We ran PBEsol on tetragonal Fe2Pb2OS2F2 in I4/mmm, #139 (-1% isotropic strain within the (001) plane) and found that its DOS within ~0.2 eV of E_F is 0.496 states/eV per atom, its spin polarisation near the Fermi level is -32.62 %, its largest on-site spin moment is 2.881 Bohr magnetons, its energy difference ΔE with respect to the unstrained lattice is 1.583 meV/atom and its mean in-plane stress σ_∥ (positive = tensile) is -1.646 GPa.